DFT results

Calculations on a single Al adatom on Al(110) with r2SCAN+rVV10 yield a d_min(adatom–Al) at the lowest-energy adsorption site of 2.71 angstrom, an elevation above the unadsorbed surface's outermost atom at the energetically lowest site of 1.40 angstrom, a Bader charge in the ground-state adsorption site of 0.00 e and an absolute value of the Hirshfeld-projected spin moment on the adatom, most stable site of 0.00 μB.
Calculations on an isolated neutral Co–Pb atom pair (lowest-energy state found, with respect to the isolated atoms) with scalar-relativistic CCSD(T) (remark: not checked against measurements; lacks spin-orbit coupling, which matters here) yield an interaction energy at a separation of 1 Å of 191.1 eV, an interaction energy at a separation of 1.1 Å of 123.3 eV, an interaction energy at a separation of 1.2 Å of 79.67 eV, an interaction energy at a separation of 1.4 Å of 32.70 eV, an interaction energy at a separation of 1.5 Å of 20.66 eV and an interaction energy at a separation of 1.6 Å of 13.08 eV.
Calculations on an In atom (bonded to 6 O at 2.08 to 2.53 Å) in amorphous oxide with a metal composition of In:Ga:Zn = 3:1:2 (undefected host, quenched structure no. 3) with HSE06 on r2SCAN geometries (remark: such values missed their lab check, which had only other elements; a learned potential made the glass) yield a ¹¹⁵In C_Q of 218 MHz.
With ωB97M-V/SMD//B3LYP-D4 with 12 explicit outer waters and a learned potential's vibrations, we obtain for the aqueous conversion of [Sc(HPO4)(H2O)5]⁺ (capped trigonal prismatic, singlet, ligand bound by 2 phosphoryl O, protonated at phosphoryl O) to [Sc(HPO4)(H2O)6]⁺ (capped octahedral, singlet, ligand bound by 1 phosphoryl O, protonated at phosphoryl O) (balanced by liquid water; ligand, in any protonation state: phosphate) (remark: not checked against measurements; unsure by about 10 kJ/mol) a standard Gibbs free energy change at 25 °C of 6.0 kJ mol⁻¹.
Calculations on the aqueous oxidation of the Ge-H bond of GeH(GeH3)2-H (a cluster model of germanium) by peracetic acid with HF (extra explicit H2O: 3, etchant: 1 M and preassociated, oxidation: single-step) with ωB97M-V/SMD//B3LYP-D4 (remark: this method missed its lab check; the change with temperature is unreliable; B3LYP-D4 and ωB97M-V disagree, so the saddle may be misplaced; probably too high, as this functional overestimates saddles with a long O-O bond; ωB97M-V's barriers for Ge and SiGe are far above those from measured etch rates) yield a ΔG‡ at 80 °C (maximum rise in G from the reactants or any prior minimum) of 132.8 kJ mol⁻¹ and a log₁₀(k_TST/s⁻¹) per bond (80 °C, [preassociated etchant] = 1 M) of -6.8.
Calculations on HfCl4 adsorbed on a full inhibitor layer of (dimethylamino)trimethylsilane (bound by SiMe3(NMe2) → SiC5H14N* + ½ H2; 2.0 per nm²), less one molecule per cell, on bare W(110) surface (in-plane cell area 1.48 nm²) with transition-state theory on optB88-vdW//r2SCAN+rVV10 (remark: not checked against measurements; with estimated vibrations) yield an Arrhenius activation energy for molecular desorption (250 °C) of 3.31 eV, a log10 of the molecular desorption rate constant in s⁻¹ at 150 °C of -21.1, a log10 of the molecular desorption rate constant in s⁻¹ at 250 °C of -13.5 and a log10 of the molecular desorption rate constant in s⁻¹ at 350 °C of -8.4.
Calculations on a (101) superlattice of rutile TiO2 and SiO2 (1 and 3 cation planes in turn, stress-free, space group P21) with r2SCAN+rVV10 (remark: not checked against measurements) yield an O-projected weight of the valence band edge of 1, a Ti weight at the conduction band minimum (CBM) of 0.86 and an O weight at the conduction band minimum (CBM) of 0.12.
Calculations on gaseous Mo(C4H6)(CO) (name: (butadiene)(carbonyl)molybdenum) with ωB97M-V//ωB97X-D3(BJ) yield a multiplicity of the electronic ground state of 1.
Calculations on CrB-type NiB (relaxed using the r2SCAN functional, a the shortest axis and b the longest) with LAK yield a G/A (ballistic) across (111) of 0.672 ×10¹⁵ S/m².
With PBEsol + Landauer transport, we obtain for P substituting for Al at the Σ9 (221)[1-10] symmetric tilt grain boundary in CsCl-type NiAl (1.35 solute atoms per nm²) (remark: the same calculation in r2SCAN missed its lab check on pure metals' clean boundaries; a lower structure may exist; may not be converged) an added area-specific resistance vs. the undoped boundary of -0.060 fΩ m², a resistance–area product (RA) of 1.01 fΩ m², a 1 − T̄ (T̄ = mean electron transmission probability) of 51.7 % and a Landauer conductance per unit area of 0.5138 ×10¹⁵ S/m².
With r2SCAN with a full core hole, we obtain for an O atom (neighbours Zn at 1.92 Å (which has 4 O), Zn at 1.96 Å (4 O), In at 2.27 Å (5 O), In at 2.27 Å (6 O); 2.49 Å from the defect) at an O vacancy (charge +2; the missing O was bonded to 2 In and 1 Zn; nearest metals In at 2.2 Å, Zn at 2.5 Å, Ga at 2.9 Å, In at 3.4 Å and Zn at 3.5 Å) in amorphous phase of InGaZnO₄ (3 K/ps quench) (broadening = 1 eV, energy calibrated to expt. ZnO peak) (remark: not checked against measurements; a learned potential made the glass) a peak absorption cross section at the oxygen K edge (1st peak out of 4) of 1.00 Mb, an O K-edge XANES peak height (absolute cross section, 2nd of 4 peaks) of 0.79 Mb, a photoabsorption cross-section σ at the 3rd of 4 O K-edge peaks of 0.64 Mb and an O K-edge XAS peak cross-section (peak 4 of 4) of 0.65 Mb.
With PBEsol + defect scattering theory, we obtain for interstitial Al in PtAl in P213 (remark: not checked against measurements; only the initial slope, as a whole at.% may add far less; may not be converged with the cell's size; a host atom left its site as it relaxed) a Δρ0/c in the dilute limit of 66.3 μΩ cm per at.%.
Calculations on gaseous SiBrI2 (name: bromodiiodosilyl radical) with CCSD(T)//ωB97X-D3(BJ) yield an IE_ad of 7.31 eV.
With ωB97M-V/SMD//B3LYP-D4, we obtain for the intermediate in the aqueous cleavage of the Si-O bond of Si(CH3)(OH)2-OSi(OH)3 (a cluster model of a low-k organosilicate) by HF (3 further explicit waters, etchant at 1 mol/L, associative path; at this point: adduct) a Wiberg bond index of the Si–O bond to the leaving group of 0.49, an intrinsic atomic orbital (IAO) charge on the Si center of 1.83 e, a leaving-oxygen IAO charge of -1.03 e and a new-bond Si–F Wiberg index of 0.46.
With RPBE//rev-vdW-DF2, we obtain for the reaction Ni(tmeda)Cl2* + H* → Ni(tmeda)Cl* + HCl* on Ni/Si-terminated NiSi(111) (tmeda: tetramethylethylenediamine) (remark: only an estimate, as no saddle converged; further bonds break past the saddle) an Ea relative to separately adsorbed reactants of 1.41 eV.
With HSE, we obtain for the Va_Si-Ge_Si associate in Si (charge -1, spin 3/2, about C3v symmetry, nucleus: Si with 4 Si at 2.36 to 2.37 Å, 3.94 Å from the atom with the most spin, mean of 6 alike) (remark: the ground state is unsure; the isotropic part lacks core polarization) a ²⁹Si principal hyperfine coupling constant (smallest in magnitude) of -7.11 MHz, a median-magnitude eigenvalue of A(²⁹Si) of -7.31 MHz and a largest-magnitude principal value of the ²⁹Si hyperfine tensor of -11.4 MHz.